{"formula": "D022 VPt3", "sg": "I4/mmm, #139", "case": "-1% strain applied along the [110] axis", "xc": "PBE", "density of states within about 0.2 eV of the Fermi level [states/eV per atom]": 0.896, "mean Fermi velocity [10⁵ m/s]": 3.226, "spin polarisation near the Fermi level [%]": 28.81, "largest spin moment on one atom [μB]": 0.587, "experiment": "unstrained VPt3 (phase not stated): ordered moment 1 μB (for V, 1.7 K, atomically ordered)"}
{"formula": "CrVPt2Cd2", "sg": "R3m, #160", "xc": "PBE", "remark": "not the ground state", "density of states within about 0.2 eV of the Fermi level [states/eV per atom]": 1.057, "spin polarisation near the Fermi level [%]": 49.73, "largest spin moment on one atom [μB]": 3.508}
{"formula": "SrAl2Ge2", "sg": "P-3m1, #164", "case": "same cell size and shape as SrAl2Si2", "xc": "r2SCAN", "density of states within about 0.2 eV of the Fermi level [states/eV per atom]": 0.061}
{"formula": "Pd6GeSi2", "sg": "P-6, #174", "case": "ε_biax = +3% in the (0001) plane", "xc": "PBE", "remark": "doubtful: the k-mesh, or the interpolation on it, may be too coarse", "density of states within about 0.2 eV of the Fermi level [states/eV per atom]": 0.228}
{"formula": "Zr2Ti3N5", "sg": "C2/m, #12", "case": "ε_biax = +1.5% in the (001) plane", "xc": "LDA", "density of states within about 0.2 eV of the Fermi level [states/eV per atom]": 0.398, "energy relative to the unstrained cell [meV/atom]": 8.394, "mean in-plane stress, positive in tension [GPa]": 8.578}
{"formula": "KLaRu2O6", "sg": "P4/mmm", "xc": "PBEsol", "density of states within about 0.2 eV of the Fermi level [states/eV per atom]": 0.684, "spin polarisation near the Fermi level [%]": 7.20}
{"formula": "Sr2CoMnO5", "sg": "P4/mmm, #123", "case": "+2.4% strain applied along the [001] axis", "xc": "PBE", "density of states within about 0.2 eV of the Fermi level [states/eV per atom]": 0.663, "spin polarisation near the Fermi level [%]": -77.49, "largest spin moment on one atom [μB]": 2.973, "energy relative to the unstrained cell [meV/atom]": 4.174, "uniaxial stress, positive in tension [GPa]": 4.418}
{"formula": "BiNb2PS4", "sg": "P-3m1", "xc": "SCAN", "density of states within about 0.2 eV of the Fermi level [states/eV per atom]": 0.284}